Computed values

Q: What does r2SCAN meta-GGA give for KZnSb (P63/mmc)?
A: The clamped-ion permittivity ε∞ computed with the r2SCAN functional is 9.38.